Simulation summary

According to detailed balance with unit sticking on r2SCAN+rVV10//rev-vdW-DF2, CH3CH(CH3)CH(CH3)CH3 adsorbed on Ru(0001) (remark: the same calculation in rev-vdW-DF2 missed its lab check on binding energies) has a log10 k_des(200 °C) in s⁻¹ of 6.5, a log10 k_des(300 °C) in s⁻¹ of 8.1 and a log10 k_des(400 °C) in s⁻¹ of 9.2.